Simulation summary

DFT-r2SCAN gives ordered ScTe0.5Se0.375S0.125 in R-3m a L* (CIELAB colour) of 64, an a* (CIELAB colour) of 5, a CIELAB b* of 15 and a C*ab of 16.
DFT-r2SCAN gives GaZnCuRh in F-43m a L* (CIELAB colour) of 74, an a* (CIELAB colour) of 2, a CIELAB b* of 11 and a C*ab of 11.
DFT-r2SCAN predicts that RuTi3 in Immm has a L* (CIELAB colour) of 80, an a* (CIELAB colour) of 0.00, a CIELAB b* of 1 and a C*ab of 1.
DFT-r2SCAN gives TaAl4 in I4/m a L* (CIELAB colour) of 81, an a* (CIELAB colour) of -1, a CIELAB b* of -2 and a C*ab of 2.
DFT-r2SCAN predicts that YScSe2 in R3m has a L* (CIELAB colour) of 71, an a* (CIELAB colour) of 3, a CIELAB b* of 28 and a C*ab of 28.
DFT-r2SCAN gives Al5RhNiSr in Imm2 a L* (CIELAB colour) of 77, an a* (CIELAB colour) of 2, a CIELAB b* of 5 and a C*ab of 5.
DFT-r2SCAN predicts that SnSc2As in Cmcm has a L* (CIELAB colour) of 73, an a* (CIELAB colour) of 1, a CIELAB b* of 3 and a C*ab of 4.
DFT-r2SCAN predicts that RuTbSi in Pnma has a L* (CIELAB colour) of 74, an a* (CIELAB colour) of 4, a CIELAB b* of 0.00 and a C*ab of 4.
DFT-r2SCAN gives AlNiMg in Pnma a L* (CIELAB colour) of 83, an a* (CIELAB colour) of 1, a CIELAB b* of 7 and a C*ab of 7.
DFT-r2SCAN gives Pd4CoFe in P4/mmm a L* (CIELAB colour) of 85, an a* (CIELAB colour) of -1, a CIELAB b* of 4 and a C*ab of 4.
DFT-r2SCAN gives Ga4La3Cl in I4/mcm a L* (CIELAB colour) of 77, an a* (CIELAB colour) of 0.00, a CIELAB b* of 0.00 and a C*ab of 0.00.
DFT-r2SCAN gives HfSi2 in Fddd a L* (CIELAB colour) of 78, an a* (CIELAB colour) of -1, a CIELAB b* of 1 and a C*ab of 2.
DFT-r2SCAN gives BaAu4In2Al in R-3m a L* (CIELAB colour) of 86, an a* (CIELAB colour) of -3, a CIELAB b* of -2 and a C*ab of 3.
DFT-r2SCAN gives Ir2Ni3La in Cmmm a L* (CIELAB colour) of 85, an a* (CIELAB colour) of -1, a CIELAB b* of 4 and a C*ab of 4.
DFT-r2SCAN predicts that YCu2 in Imma has a L* (CIELAB colour) of 83, an a* (CIELAB colour) of 7, a CIELAB b* of 15 and a C*ab of 17.
DFT-r2SCAN gives In2Cu9Mg in R-3m a L* (CIELAB colour) of 86, an a* (CIELAB colour) of 1, a CIELAB b* of 2 and a C*ab of 2.
DFT-r2SCAN gives Ni3Ge4 in C2/m a L* (CIELAB colour) of 79, an a* (CIELAB colour) of 0.00, a CIELAB b* of 3 and a C*ab of 3.
DFT-r2SCAN gives YLa2 in R-3m a L* (CIELAB colour) of 86, an a* (CIELAB colour) of -1, a CIELAB b* of 3 and a C*ab of 3.
DFT-r2SCAN predicts that ScNi2Ga3 in P6/mmm has a L* (CIELAB colour) of 74, an a* (CIELAB colour) of 1, a CIELAB b* of 1 and a C*ab of 1.
DFT-r2SCAN predicts that Ti2Zr3Sc in P-62m has a L* (CIELAB colour) of 81, an a* (CIELAB colour) of 0.00, a CIELAB b* of -2 and a C*ab of 2.
DFT-r2SCAN gives Ga3Ba3Si2 in Cmcm a L* (CIELAB colour) of 71, an a* (CIELAB colour) of 1, a CIELAB b* of -2 and a C*ab of 2.
DFT-r2SCAN gives GaSrF6 in Fm-3m a L* (CIELAB colour) of 17, an a* (CIELAB colour) of -18, a CIELAB b* of 2 and a C*ab of 18.
DFT-r2SCAN gives Au2PtNb2 in Immm a L* (CIELAB colour) of 79, an a* (CIELAB colour) of -1, a CIELAB b* of 2 and a C*ab of 2.
DFT-r2SCAN gives Au3PdLa2Ge4 in P4mm a L* (CIELAB colour) of 77, an a* (CIELAB colour) of -2, a CIELAB b* of 1 and a C*ab of 2.